First-principles data

## the reaction HCOOH* → HCO* + OH* on Mo(110) precovered with 6.2 O per nm², 1.12 nm² cell
harmonic transition-state theory on rev-vdW-DF2 results
remark: this method missed its lab check on clean surfaces' barriers; the layer rearranges into a higher form than its reference, and a lower one may exist
log10 k_f(200 °C) in s⁻¹: 10.1
log10 k_f(300 °C) in s⁻¹: 10.7
log10 k_f(400 °C) in s⁻¹: 11.1
log10 of the backward rate constant in site⁻¹ s⁻¹ at 300 °C and unit coverages: -1.4

## ScAl7N8 (space group Cm), Ir on Sc's site, an ordered alloy
r2SCAN results
d_NN(Ir–N) at q = -2: 2.02 Å
magnitude of the Ir displacement from its lattice site for defect charge -2: 0.58 Å
d_NN(Ir–N) at q = -3: 2.07 Å
magnitude of the Ir displacement from its lattice site for defect charge -3: 0.63 Å
d_NN(Ir–N) at q = -4: 2.15 Å
magnitude of the Ir displacement from its lattice site for defect charge -4: 0.65 Å

## hydroxylated α-Al2O3(1-102) surface with 4.1 terminal and 4.1 bridging OH groups per nm², C atom (bonded to 3 H and C) of intact adsorbed EtOH, surface coverage 0.82 nm⁻²
HSE06 ΔSCF on r2SCAN+rVV10 geometries results
remark: not checked against measurements
core-level shift of C 1s with respect to the C bonded to 3 H and C in gaseous ethanol: -0.39 eV

## aqueous conversion of [Ga(C9H6NO)(H2O)4]²⁺ (octahedral, singlet, ligand bound by 1 phenolic O and 1 ring N) to [Ga(C9H7NO)(OH)(H2O)4]²⁺ (octahedral, singlet, ligand bound by 1 phenolic O, protonated at ring N), balanced by liquid water; ligand, in any protonation state: 8-hydroxyquinolinate
r2SCAN-D4/SMD//B3LYP-D4 with no outer waters results
remark: not checked against measurements
standard Gibbs free energy change at 25 °C: 18.7 kJ/mol

## product complex of the gas-phase oxygen transfer IrCp + N2O → IrOCp + N2, on the triplet surface
r2SCAN-D4//ωB97X-D3(BJ) results
remark: not checked against measurements; strong spin-orbit coupling is left out
enthalpy minus the summed enthalpies of the isolated reactants, all at 298 K: -372.0 kJ/mol

## β-Ga2O3 (space group C2/m), chlorine-lithium pair (Cl_O–Li_Ga), charge +1, spin 1, on the Ga site with 4 O at a mean 1.84 Å and the O site with 3 Ga at a mean 1.91 Å, about Cs symmetry, nucleus: Ga with 4 O at 1.82 to 1.89 Å, 1.89 Å from the atom with the most spin, mean of 2 alike
r2SCAN on HSE06 geometries results
net spin within the atom's Voronoi cell: -0.006 electrons

## amorphous In-Zn oxide (In:Zn = 2:1), O atom (bonded to 2 In and 1 Zn; 3.04 Å from the defect) at an O vacancy holding two H (charge +2; as one H on metal and a hydroxyl; the missing O was bonded to 2 In and 2 Zn; nearest metals Zn at 2.2 Å, In at 2.2 Å, Zn at 2.3 Å, In at 2.6 Å and In at 2.9 Å)
LAK on r2SCAN geometries results
remark: such values missed their lab check; a learned potential made the glass; includes a lasting rearrangement of the glass
C_Q (e²qQ/h) of ¹⁷O: 4.95 MHz

## N_i at the Σ5 (310)[001] STGB in fcc Cu, uniaxial tensile strain along the GB normal at 0 K with fixed transverse dimensions, one nitrogen atom per 0.20 nm² of GB, bicrystal of 40 sites, 3.6 Å wide at its narrowest, 12 Å between GBs, strain measured from the undoped bicrystal's length
r2SCAN results
distance between the Cu-N neighbours that the load stretches most (at the highest stress): 3.25 Å
radius of the largest empty sphere at the stress maximum, to the nearest atomic centre: 2.3 Å
maximum transverse slip between neighbouring atoms at the ideal strength point: 0.5 Å

## ZrF4 in amorphous form, reaction Zr* + 4 F* + 4 Hacac(g) → Zr vacancy + Zr(acac)4(g) + 4 HF(g) at a top Zr atom (originally bonded to 6 F), A = 1.39 nm² per surface cell
ωB97M-V//r2SCAN+rVV10 results
remark: r2SCAN+rVV10 missed its lab check on which materials etch; one site of one small amorphous model
ΔE_overall per atom removed: 2.71 eV

## single NbOI2-type layer of NbOClI placed with Cl at the top and I at the bottom, nonpolar reference, at the polar phase's lattice
r2SCAN results
remark: not checked against measurements
total energy minus that of the polar form: 44.66 meV per 8-atom cell

## amorphous In-Ga-Zn-O (In:Ga:Zn = 5:1:3), Ga atom (bonded to 5 O; 3.51 Å from the defect) at an O vacancy with one H 3.8 Å away (charge -1; as H on metal; the missing O was bonded to 1 Ga and 2 Zn; the metals nearest to the vacant site are In at 1.6 Å, In at 1.8 Å, Zn at 1.9 Å, Zn at 3.5 Å and In at 3.6 Å)
r2SCAN results
remark: not checked against measurements; a learned potential made the glass; it may ionize in a larger cell; metals trap two of the electrons, and in HSE06 such forms are almost never as stable as charge +1; without the cell's charged background, about 0.2 eV higher per unit of positive charge; with the core hole its sign may differ
initial-state Ga 1s core-level shift (CLS) from the mean Ga binding energy in the defect-free film: 0.11 eV
ΔE_B(Ga 1s, initial state) with respect to the same site in the defect-free cell: -0.10 eV

## homogeneous gas-phase protolytic reaction between SiH2INH2 and NH3 producing SiH2(NH2)2 and HI
r2SCAN-D4//ωB97X-D3(BJ) results
remark: the same calculation in ωB97M-V missed its lab check on activation energies; a lower saddle may exist
TS enthalpy at 298 K relative to separated reactants (singlet pathway, step 2 of 2): -6.3 kJ/mol

## α-cristobalite SiO2(101) with 4.9 single silanols per nm², band of the bend of OH bonded to Si (mixed with the Si-O stretch of OH bonded to Si; motion of the slab's own bonds; the lower in wavenumber of 2 such; one mode per cell) at the reacting site after the step O-HfBr3* + H2O → O-HfBr2(OH)* + HBr (earlier: HfBr4 binds at O-H and loses Br as HBr), 1.6 nm² cell
r2SCAN+rVV10 results
remark: such values missed their lab check in r2SCAN+rVV10; the product may have lower forms
harm. freq.: 888 cm-1

## cubic GaP, hafnium at the gallium position, charge -1, spin 1, about C3v symmetry, nucleus: Ga with 4 P at 2.35 to 2.36 Å, 7.73 Å from the atom with the most spin, mean of 6 alike
HSE06 results
remark: rough, as it's sensitive to the k-mesh; the isotropic part lacks core polarization
gallium-69 hyperfine parameter along the principal axis of weakest coupling: 9.81 MHz
middle principal value of A(⁶⁹Ga) by magnitude: 9.97 MHz
⁶⁹Ga A-tensor eigenvalue of largest magnitude: 11.0 MHz

## 2H-MoS2 (P63/mmc) with 12.5% of the Mo atoms replaced by Zr (2.3×10²¹ cm⁻³), layered crystal in bulk form, neutral dopant superlattice, r2SCAN+rVV10 cell parameters of the undoped host, SOC excluded
r2SCAN on r2SCAN+rVV10 geometries results
remark: the same calculation in HSE06 missed its lab check
calculated band-gap change ΔE_g for jellium hole doping of the pure host to the same carrier concentration: 0.032 eV
m*_opt (undoped host + jellium, same hole concentration): 1.11 m0
ħω_p (unscreened, undoped host with jellium background, equal hole density): 2.39 eV

## reaction Rh(acac)(cod)* → Rh(CH3C(O)CHC(CH2)O)(cod)* + H* on Rh(111) precovered with 5.1 O per nm², 1.57 nm² cell, acac: acetylacetonate, cod: 1,5-cyclooctadiene
RPBE//rev-vdW-DF2 results
change in apparent activation energy relative to the clean surface, both measured from the gas phase: 1.06 eV